Computed values

* BiSbSTe2, nanosheet: r2SCAN VBM depth below vacuum 5.41 eV
* Sc3C2F(11-20) surface (#164), film thickness 9.9 Å: HSE06 VBM depth below vacuum 3.59 eV
* alpha-quartz SiO2 (P3221), (0001) surface, 7.3 Å film: HSE06@PBE VBM depth below vacuum 9.86 eV [lab value: SiO2 (amorphous): ionisation energy = 9.4 eV]
* GaIn2P2As(11-20) surface (#156), film thickness 8.2 Å: LDA VBM depth below vacuum 5.26 eV
* WSSe (#160), nanosheet, 1L nanosheet: rSCAN (remark: doubtful) VBM depth below vacuum 5.29 eV
* Ga3As2P (I-4m2), (100) surface, 10.0 Å film: PBE VBM depth below vacuum 5.00 eV
* WSTe (R3m), sheet, 2 layers: PBE (remark: doubtful) VBM depth below vacuum 5.70 eV
* ordered AlAs0.5Sb0.5(11-20) surface (#156), film thickness 4.2 Å: PBEsol VBM depth below vacuum 5.48 eV